Calculated properties

compound & space group & case & theory & remark & result \\
\hline
Zn4SSeTe2 & No. 8 & uniaxial strain ∥ [010]: -1.5% & HSE06 hybrid DFT & - & softest optical mode frequency at q = 0 (negative if unstable) 50.64 cm-1 \\
Sn2Sb2STe4 & No. 164 & - & r²SCAN+rVV10 & - & volume 30.6 A^3/atom \\
BaRhNiGa2 & No. 119 & - & DFT (PBEsol) & - & ρ(300 K) 26.3 μΩ cm \\
Ba2SnTe3 & No. 164 & - & rev-vdW-DF2 & without LO-TO splitting & top zone-centre optical mode 127 cm-1 \\
FeNi2Ag & R-3m & - & EAM (force field) & - & compression modulus 125 GPa \\
InSnCrF6 & No. 143 & - & rVV10 & - & volume 16.0 A^3/atom \\
SrGa2P2 & No. 166 & - & r²SCAN+SOC & - & hole conductivity effective mass (directional harmonic mean) 0.139 m_0 \\
SrTiN2 & No. 166 & - & DFT (PBEsol) & - & formation energy -1.27 eV/atom \\
MgCdZn2Te4 & P-42m & - & DFT (PBEsol) & - & Debye temperature from elastic constants 192.1 K \\
Cu2HgSnSe2Te2 & No. 42 & - & DFT-LDA & - & volume 26.6 A^3/atom \\
Sc2ZnAl & P4/mmm & +3% biaxial strain in the (110) plane & HSE06 hybrid DFT & without LO-TO splitting & top zone-centre optical mode 268 cm-1 \\
La4SnSe3 & No. 139 & - & OFR2 & - & formation energy -1.86 eV/atom \\